* 2H-AlN, (Zr_Al–Be_Al) defect complex, charge +1, spin 1/2, about C1 symmetry, nucleus: Al with 4 N at 1.87 to 1.90 Å, 1.89 Å from the atom with the most spin, the higher in isotropic coupling's size of 2 such: HSE06 hybrid DFT (remark: the isotropic part lacks core polarization) ²⁷Al isotropic hyperfine coupling constant -27.8 MHz, b(²⁷Al) = (A_∥ − A_iso)/2 1.08 MHz
* sapphire (Al2O3), (O_i–La_Al) defect complex, charge -1, spin 1/2, about C1 symmetry, nucleus: Al with 6 O at 1.82 to 2.18 Å, 1.85 Å from the atom with the most spin: PBEsol on HSE06 geometries (remark: this charge is never the stable one; the isotropic part lacks core polarization) ²⁷Al isotropic hyperfine coupling constant -11.3 MHz, b(²⁷Al) = (A_∥ − A_iso)/2 0.82 MHz
* HfSiO4 (I41/amd), Al on Si's site next to Si on Hf's site, charge -2, spin 1/2, about C1 symmetry, nucleus: Al with 4 O at 1.72 to 1.75 Å, part of the defect, 3.34 Å from the atom with the most spin: DD-PBE0 on HSE06 geometries (remark: the isotropic part lacks core polarization) ²⁷Al isotropic hyperfine coupling constant 1.53 MHz, b(²⁷Al) = (A_∥ − A_iso)/2 0.66 MHz
* hexagonal La2O3 (P-3m1), (F_O–Al_La) defect complex, charge 0, spin 1/2, on the O site with 6 La at a mean 2.73 Å, about C1 symmetry, nucleus: Al with 4 O at 1.79 to 1.81 Å, part of the defect, 3.95 Å from the atom with the most spin: PBEsol on HSE06 geometries (remark: the cell is far too small for this state; the isotropic part lacks core polarization) ²⁷Al isotropic hyperfine coupling constant 15.3 MHz, b(²⁷Al) = (A_∥ − A_iso)/2 0.26 MHz